DFT results

Within r2SCAN+rVV10, the etch step F2(g) → F (on a further Si) + F (on the site's neighbour Si), with the surface's As-Si and Si-Si parted (the first reaction of F2 near the Si-Si back bond of (*Si)2(*SiF)SiF; doped with As; As in place of a subsurface Si, two bonds from the site) on (2×1)-reconstructed Si(100) surface with each dimer atom capped by a single F (1.18 nm² supercell) (remark: not checked against measurements; a state is metallic, and so sensitive to the k-mesh; for very heavy doping, and the dopant's effect is uncertain by about 0.1 eV) is found to have a relative energy of the product (separated reactants = 0) of -7.51 eV.

Within HSE06-D3(BJ)//r2SCAN+rVV10, the reaction H* + H* → H2(g) (recombinative desorption) at the two atoms of one dimer (Ga-H and As-H) on otherwise clean GaAs(001)-c(4×4)α (middle dimer in its block, cell area 1.28 nm²) (remark: not checked against measurements; the surface rearranged as it relaxed) is found to have an energy change of reaction, final state = separated products of 0.12 eV, a surface reaction energy excluding product desorption of 0.03 eV and an energy required to desorb the gaseous product of 0.09 eV.

the acac* → CH₃C(O)CHC(CH₂)O* + H* reaction on nickel/silicon-terminated NiSi(111) (acac: acetylacetonate) was studied in optB88-vdW//rev-vdW-DF2 (remark: not checked against measurements), where its energy of reaction with all species adsorbed separately equals -0.24 eV.

Within rev-vdW-DF2, CHCC_ads → CCC_ads + H_ads on aluminum-terminated Al₃Ta(110) (remark: not checked against measurements) is found to have an energy of reaction with all species adsorbed separately of 0.44 eV.

Within optB88-vdW//rev-vdW-DF2, the reaction CH2NH2* → CH2NH* + H* on Ru/Si-terminated CsCl-type RuSi(110) (remark: not checked against measurements) is found to have an energy of reaction with all species adsorbed separately of 0.30 eV.

Within r2SCAN+rVV10//rev-vdW-DF2, AlH₂(N(CH₃)₃)(ads) → AlH(N(CH₃)₃)(ads) + H(ads) on Ru(0001) (remark: this method puts whole depositions too far uphill) is found to have an energy of reaction with all species adsorbed separately of -0.01 eV.

the reaction CH3C(CH3)OH* → CH3C(CH3)O* + H* on W(110) was studied in RPBE//rev-vdW-DF2 (remark: not checked against measurements), where its energy of reaction with all species adsorbed separately equals -1.24 eV.

Within RPBE//r2SCAN+rVV10, the reaction MeSH → SMe* + H* (by S-H scission, on the surface's metal atoms; MeSH = methanethiol) on clean (100)-oriented TiN surface (1.16 nm² surface unit cell) (remark: not checked against measurements) is found to have a reaction energy from the separated reactants to the adsorbed products of -0.21 eV.

Within optB88-vdW//rev-vdW-DF2, bond scission in CH₃CC* yielding CH₂CC* + H* on hexagonal MoSi₂(101̄1) terminated by Si atoms (remark: not checked against measurements) is found to have an energy of reaction with all species adsorbed separately of 0.64 eV.

Within r2SCAN+rVV10, the reaction [C2H5O]* + HfCp(NMe2)3 → NMe2* + [C2H5O]Hf(C5H5)(NMe2)2 (HfCp(NMe2)3 = (cyclopentadienyl)tris(dimethylamido)hafnium) at a full inhibitor layer of ethanol (bound by EtOH + OH* → C2H5O* + H2O; 5.9 per nm²), less one molecule per cell, on a-HfO₂ with a surface OH coverage of 6.7 per nm² (1.19 nm² surface unit cell) (remark: not checked against measurements; one patch of a glass that a learned potential made; other bonds change too; the separated products may be too high) is found to have a net reaction energy with reactants and products at infinite separation of 0.26 eV.

the reaction Al(Me-amd)* → Al* + Me-amd* on Ni(111) (Me-amd: N,N'-dimethylacetamidinate) was studied in rev-vdW-DF2 (remark: this method puts whole depositions too far uphill), where its energy of reaction with all species adsorbed separately equals 0.83 eV.

the elementary step HCOOH* → CHOH* + O* on Mo(110) precovered with 2.3 cyclopentadienyl groups per nm² (1.75 nm² surface supercell) was studied in r2SCAN+rVV10//rev-vdW-DF2 (remark: not checked against measurements), where its energy of reaction with all species adsorbed separately equals -1.37 eV.